Simulation summary

Within DFT (r2SCAN), the (001) surface of ScAu4 (space group I4/m) (4.0 Å film) is found to have a computed bandgap energy of 0.00 eV.
Within DFT (r2SCAN), a neutral Si vacancy defect (Vac_{Si}) (site 1 of 5) in ordered Si0.5Sn0.5 (space group Imm2, orthorhombic) (30-atom host supercell, Sn-rich regime) is found to have an energy of formation of 2.29 eV.
Within optPBE-vdW, a S substitutional on Te (S_{Te}) (site 5 of 6) in Mg3CdZn2Te6 (space group P1, triclinic) (1 of 24 replaced) (remark: doubtful: it includes the strain energy of another functional's geometry) is found to have a substitution energy E_sub of -0.99 eV.
Within hybrid DFT (HSE06), GaAl4NAs4 (space group Cm, monoclinic) is found to have an E_f of -0.55 eV per atom.
Neutral Se on the Ga site (Se_{Ga}) in In2GaTe2Se (space group I4mm, tetragonal) (30-atom cell, chemical potentials of the pure elements) was studied in DFT (r2SCAN), where its energy of formation equals 0.74 eV.
A neutral Ni vacancy in NiCuAl4 (space group P-3m1) (24-atom cell) was studied in DFT-PBEsol, where its density of states within about 0.4 eV of the Fermi energy equals 0.392 states/eV per atom.
Within r²SCAN+rVV10, TiCuNiAl (space group F-43m, cubic) is found to have a R at 589 nm of 44.97 %, a refractive index n (λ = 589 nm) of 3.349, a k at 589 nm of 2.330, a refractive index n (λ = 193 nm) of 1.547 and a k at 193 nm of 2.262.
Within DFT (r2SCAN), a Bi substitutional on vanadium (Bi_{V}) in CV2 (space group P-3m1, trigonal) (with 5.56% bismuth) is found to have a cell length a of 2.901 angstrom, a c-axis lattice parameter of 4.609 angstrom, an average of the 3 shortest interatomic distances from the doping site of 2.381 angstrom and a relative variation of the volume per atom of 4.126 %.
Within SOGGA, ordered Cd0.2Zn0.8S (space group Imm2, orthorhombic) is found to have a m_h* (harmonic average over directions) of 0.387 m₀.
Sc substituting for Hf (site 2 of 2) in Hf4ZnGeC2 (space group P-6m2) (1 in 16) was studied in DFT (r2SCAN), where its cell length a equals 3.281 angstrom, its c-axis lattice parameter equals 13.83 angstrom, its average of the 3 shortest interatomic distances from the doping site equals 2.327 angstrom and its relative variation of the volume per atom equals 0.196 %.
The (100) facet of TiPt2Cu (space group I4/mmm, tetragonal) (film thickness 7.8 Å) was studied in TASK, where its density of states within about 0.2 eV of the Fermi energy equals 0.940 states/eV per atom.
Within r²SCAN+SOC, a Pt substitutional on Au (Pt_{Au}) in CaY2Au2CuIn3 (space group Cm, monoclinic) (1 of 6 replaced) (remark: doubtful: it includes the strain energy of another functional's geometry) is found to have a substitution energy E_sub of -0.55 eV.
The (110) facet of CdSnBi2 (space group I-42d, tetragonal) (film thickness 9.5 Å) was studied in hybrid DFT (HSE06), where its ionization potential (IP) equals 4.47 eV.
Within DFT (r2SCAN), AgZn4 (space group C2/m, monoclinic) is found to have a mean atomic volume of 14.7 Å^3/atom.
The (110) facet of CoAu5 (space group P4/mmm, tetragonal) (film thickness 8.1 Å) was studied in DFT (r2SCAN), where its density of states within about 0.2 eV of the Fermi energy equals 0.441 states/eV per atom and its maximum spin magnetic moment on a single atom equals 2.216 μ_B.
URh2Ge2 (space group Cmme, orthorhombic) was studied in DFT-PBEsol (remark: not the ground state), where its density of states within about 0.4 eV of the Fermi energy equals 1.671 states/eV per atom, its near-E_F spin polarization equals 61.44 % and its maximum spin magnetic moment on a single atom equals 1.844 μ_B.
Within DFT (r2SCAN), neutral Sc on the In site (Sc_{In}) (9-fold site) in Sc3Pd2In4 (space group P-6, hexagonal) (27-atom cell, chemical potentials of the pure elements) is found to have an energy of formation of 1.45 eV.
A Co substitutional on Al (Co_{Al}) in Rh2O3(II)-type Al2O3 (1 of 16 replaced) was studied in r²SCAN+rVV10, where its substitution energy E_sub equals 5.04 eV.
Within hybrid DFT (HSE06), a neutral S vacancy defect (Vac_{S}) (next to 1 Ac, 3 Na and 2 Y) in Na2AcYS4 (space group P2/m, monoclinic) (32-atom cell, chemical potentials of the pure elements) (remark: doubtful: it includes the strain energy of another functional's geometry) is found to have an energy of formation of 4.91 eV.
The (001) surface of A15 Fe (space group Pm-3n) (5.0 Å film) was studied in CHGNet 0.3.0 (machine-learned potential), where its surface energy σ equals 1.68 J/m². Experiment gives Fe (bcc, Im-3m) a mean surface energy of 2.1 J/m².
ScAl2B3N6 (space group P31m, trigonal) was studied in vdW-DF3-opt2, where its conduction-band effective mass equals 0.86 m₀.
The (100) facet of ZrPd6Au2 (space group C2/m, monoclinic) (film thickness 16.8 Å) was studied in SevenNet-0 (machine-learned potential), where its surface energy σ equals 1.24 J/m².
A Sb substitutional on Si (Sb_{Si}) (site 1 of 5) in CoNi4Si10 (space group C2/m, monoclinic) (1 of 30 replaced) was studied in r²SCAN+SOC, where its density of states within about 0.4 eV of the Fermi energy equals 0.227 states/eV per atom.
The (010) facet of VCr2 (space group Cmcm, orthorhombic) (film thickness 12.2 Å) was studied in DFT (LDA) (remark: doubtful: it includes the strain energy of another functional's geometry), where its surface energy σ equals 3.60 J/m².
The (110) facet of Ba2ZnIn (space group Fm-3m, cubic) (film thickness 14.5 Å) was studied in TASK, where its workfunction equals 2.01 eV.
Within vdW-DF2, the (100) facet of MnPd2Ga (space group I4/mmm, tetragonal) (film thickness 7.9 Å) is found to have a workfunction of 4.73 eV.
The (11-20) facet of ZrNbCAs (space group P-3m1, trigonal) (film thickness 5.0 Å) was studied in HSE12s, where its density of states within about 0.2 eV of the Fermi energy equals 0.452 states/eV per atom.
Within v2-sregTM, a Mn substitutional on Sn (Mn_{Sn}) in NiAs-type SnCu (1 of 16 replaced) is found to have a density of states within about 0.4 eV of the Fermi energy of 0.332 states/eV per atom, a near-E_F spin polarization of -5.37 %, a total spin moment m_s of the cell of 4.568 μ_B and a maximum spin magnetic moment on a single atom of 4.141 μ_B.
Within hybrid DFT (HSE06), a neutral Ga vacancy (site 2 of 2) in MgGa2SnN4 (space group Pm) (32-atom cell) is found to have a computed largest energy gap near the Fermi level of 1.654 eV, a computed energy gap between occupied and unoccupied states of 1.654 eV, a total spin moment m_s of the cell of 3 μ_B and a maximum spin magnetic moment on a single atom of 0.706 μ_B.
A neutral Hf vacancy defect (Vac_{Hf}) in Hf2NbAg (space group P4/mmm, tetragonal) (32-atom cell, chemical potentials of the pure elements) was studied in MACE-MPA-0 (machine-learned potential), where its energy of formation equals 2.48 eV.
The (100) facet of AgCd2GaO4 (space group I-42m, tetragonal) (film thickness 12.8 Å) was studied in SevenNet-l3i5 (machine-learned potential), where its surface energy σ equals 1.00 J/m².
Within DFT (r2SCAN), Co2Ni3PtSi6 (space group Pm, monoclinic) is found to have a density of states within about 0.4 eV of the Fermi energy of 0.255 states/eV per atom and a mixing enthalpy with respect to P21/m CoNi2Si3 and P21/m CoPt2Si3 of 13.96 meV/atom.